tetragonal lanthanum yttrium aluminum oxide (LaYAl2O6) (space group I-42m) (under biaxial strain of +1.5% in the (001) plane) was studied in PBE, where its energy difference ΔE with respect to the unstrained lattice equals 4.232 meV/atom and its average in-plane normal stress (+ tensile, − compressive) equals 4.344 GPa.
Within PBE+D3(BJ), monoclinic HfSnS3Se (space group Cm) (under biaxial strain of +1% in the (001) plane) is found to have a V/N of 23.4 Å³ per atom.
Within rVV10, rhombohedral SnGeSb4S8 (space group R-3m) (remark: doubtful) is found to have a directionally averaged hole effective mass (harmonic mean) of 0.498 m_e.
Within PBEsol, tetragonal barium calcium tin oxide (BaCaSn2O6) (space group P4/mmm) is found to have a V/N of 13.6 Å³ per atom.
InAlPBi (space group P3m1) was studied in MACE-MPA-0 (machine-learned potential), where its elastic stiffness c11 equals 45.84 GPa, its elastic stiffness c12 equals 40.38 GPa, its elastic stiffness c13 equals 47.31 GPa, its elastic stiffness c33 equals 75.23 GPa and its elastic stiffness c44 equals 6.65 GPa.
Within PBEsol, cubic barium zirconium oxide (under 5 GPa) is found to have an a-axis lattice constant of 4.140 angstrom, a crystallographic density Dx of 6.474 g/cc, an average nearest-neighbor distance of 2.241 angstrom and an avg. NN distance at the Ba site (12 neighbors) of 2.927 angstrom. In experiments on BaZrO3 (Pm-3m) at ambient pressure, a = 4.19 Å. In experiments on BaZrO3 (cubic, Pm-3m) at ambient pressure, the density is 6.26 g/cm³ (theoretical (X-ray) density).
Within PET-OMAD-S (machine-learned potential), trigonal ordered Ge0.625Si0.375 (space group P3m1) is found to have a V/N of 21.6 Å³ per atom.
chalcopyrite copper gallium ditelluride (space group I-42d) (under uniaxial strain of -0.75% in the [001] direction) was studied in PBE, where its a-axis lattice constant equals 6.109 angstrom, its unit-cell edge length c equals 12.07 angstrom, its crystallographic density Dx equals 5.728 g/cc, its average nearest-neighbor distance equals 2.613 angstrom, its distance from copper to the closest atom in its first coordination shell equals 2.590 angstrom and its distance from Cu to its farthest first-shell neighbor equals 2.590 angstrom. In experiments on unstrained CuGaTe2 (chalcopyrite, I-42d), a = 6 Å (300 K) and the density is 5.99 g/cm³.
tetragonal strontium aluminum niobate (space group P4/mmm) was studied in B3LYP, where its computed electronic band gap equals 2.13 eV.
Within PBEsol, half-Heusler TaFeSb ((001) biaxial strain, ε∥ = +1%, ε⊥ = 0) (remark: doubtful) is found to have an electron effective mass m* of 0.34 m_e.
rock-salt LiBr (space group Fm-3m) (at 1.5 GPa) was studied in PBEsol, where its computed minimum direct energy gap equals 5.077 eV. Experiment gives LiBr (NaCl structure, Fm-3m) at ambient pressure a band gap of 7.6 eV.
Within HSE06@PBE, monoclinic ordered In0.125Al0.875N (space group Cm) is found to have a computed electronic band gap of 4.46 eV.